r2SCAN gives U$_{2}$Re (C2/m, monoclinic) a maximum atomic magnetic moment μ$_{max}$ of 0.87 μB, a saturation magnetization of 0.00 T and a magnitude of the spin polarisation of the Fermi-level density of states of 0.00 %.